- SrGe2As2 (R-3m), sheet, 1 layer: r2SCAN+rVV10 mean nearest-neighbour distance 2.697 Å, separation of the outermost nuclei along the surface normal 6.732 Å, lattice parameter a 3.931 Å